DFT results

bare (010)-oriented β-Ga2O3 surface, C atom (in C2H5S; bonded to 2 H, C and S) of reacted EtSH (split into C2H5S (on Ga) and H (on O)), coverage 0.73 per nm²
functional: HSE06 ΔSCF on r2SCAN+rVV10 geometries
remark: its lab check passed, but had no case like this; the surface is metastable, as it has a lower form; other products may be lower
C 1s core-electron binding energy (CEBE) from the adsorbate-free substrate's vacuum level on a scale anchored to one measured line: 291.02 eV

(101) surface of α-cristobalite SiO2 with a single-silanol density of 4.9 nm⁻², C atom (in a molecule with no bond to the surface; bonded to 2 H, C and Si) of intact adsorbed (3-aminopropyl)triethoxysilane, coverage 0.61 per nm²
functional: r2SCAN ΔSCF on r2SCAN+rVV10 geometries
remark: its lab check passed, but had no case like this
C 1s core-electron binding energy (CEBE) from the adsorbate-free substrate's vacuum level on a scale anchored to one measured line: 289.81 eV